Zn vacancy with added 2 H near the interface of amorphous Al2O3 on ZnO(11-20), depth in ZnO = 2.3 Å, relative to interface 1 by HSE06 hybrid DFT (remark: one site in one model; not checked against measurements) -> binding energy (positive if bound) relative to 2 separate atoms of interstitial H 5.5 Å into the ZnO (Fermi level at mid-gap of ZnO) 4.78 eV, binding energy (positive if bound) relative to 2 separate atoms of interstitial H 5.5 Å into the ZnO (Fermi level at the CBM of ZnO) 4.87 eV